{"compound": "AlB2-type hafnium diboride(10-11)", "space_group": "No. 191", "system": "thickness t = 19.2 Å", "method": "DFT-r2SCAN", "vacuum work function [eV]": 4.3, "observed": "HfB2 (P6/mmm): work function 3.54 eV (extrapolated to 0 K from linear high-temperature dependence)"}
{"compound": "Ca2MgNi2", "space_group": "No. 12", "system": "Zn at the Mg position (ZnMg), 1/7 substitution", "method": "DFT-PBEsol", "unit-cell edge length a [Å]": 6.909, "unit-cell parameter b [Å]": 8.705, "lattice parameter c [Å]": 4.148, "⟨dNN⟩ (dopant site, 4-fold coordination) [Å]": 2.483, "relative change in volume per atom [%]": -1.373}
{"compound": "Co2Pt3Ni4", "space_group": "C2/m", "method": "HISS", "magnetization M [Bohr magnetons per atom]": 1.0}
{"compound": "Sc5Ti3N8", "space_group": "No. 166", "system": "In at the Sc position (InSc) (site 1 of 3), In doping level: 20%", "method": "DFT-PBEsol", "near-Fermi-level density of states (DOS, window half-width ≈ 0.4 eV) [states/eV per atom]": 0.267}
{"compound": "EuIrSn2(001)", "space_group": "No. 63", "system": "thickness t = 11.2 Å", "method": "DFT-PBEsol", "near-Fermi-level density of states (DOS, window half-width ≈ 0.2 eV) [states/eV per atom]": 1.361, "spin polarisation near the Fermi level [%]": 58.44, "maximum atom-resolved spin moment [μ_B]": 6.754}
{"compound": "Ga4BAs5", "space_group": "No. 82", "system": "neutral Ga on the B site (GaB), 40-atom supercell", "method": "DFT-PBEsol", "computed widest DOS gap near the Fermi level EF [eV]": 0.949, "computed HOMO-LUMO gap [eV]": 0.949}
{"compound": "Co8Al(001)", "space_group": "No. 139", "system": "thickness t = 5.2 Å", "method": "DFT-HSE06", "computed bandgap energy [eV]": 0.0}
{"compound": "Ni5AlSe2", "system": "sheet", "method": "DFT (LDA)", "vacuum work function [eV]": 5.0}
{"compound": "AuAlS2", "space_group": "P2/c", "system": "(110) surface, 15.7 Å film", "method": "PET-OMAD-S (machine-learned potential)", "surface energy per unit area [J m⁻²]": 0.6}
{"compound": "KB2TaO6", "space_group": "No. 31", "method": "DD-r2SCANH", "computed widest DOS gap near the Fermi level EF [eV]": 7.106, "computed HOMO-LUMO gap [eV]": 7.106}
{"compound": "Al4ZrSiO10", "space_group": "No. 38", "method": "rigid-ion Morse (force field)", "θD^el [K]": 637.5}
{"compound": "Au4AgZn2Al", "space_group": "No. 166", "system": "neutral Au on the Zn site (AuZn), 32-atom supercell", "method": "DFT-r2SCAN", "near-Fermi-level density of states (DOS, window half-width ≈ 0.4 eV) [states/eV per atom]": 0.255}
{"compound": "Sc2TeSe", "space_group": "No. 160", "system": "P at the Te position (PTe), 1/7 substitution", "method": "DFT-r2SCAN", "near-Fermi-level density of states (DOS, window half-width ≈ 0.4 eV) [states/eV per atom]": 0.404}
{"compound": "LiSnAs", "space_group": "No. 166", "system": "neutral Sn on the Li site (SnLi), relative to the pure elements, supercell of 24 atoms", "method": "DFT-PBEsol", "E_form [eV]": 2.0}
{"compound": "Sr3GeO5", "space_group": "No. 215", "system": "Bi at the Ge position (BiGe), 1/4 substitution", "method": "MS-B86bl", "total magnetic moment per cell [μ_B]": 1, "maximum atom-resolved spin moment [μ_B]": 0.170}
{"compound": "Ba2HgO2Br2", "space_group": "C2/m", "system": "(010) surface, 10.6 Å film", "method": "DFT-r2SCAN", "E_vac − E_CBM [eV]": 1.6}